The Mössbauer hyperfine parameters of 99Ru in cesium potassium ruthenium oxide CsK5Ru2O9 (Pnma) was studied in DFT-r2SCAN, where its ⟨δ⟩ relative to Ru metal equals 0.42 mm/s.

shandite-type Rh3Tl2S2 was studied in DFT-r2SCAN, where its Re(ε) at 633 nm equals -3.1 and its ε″(633 nm) equals 14.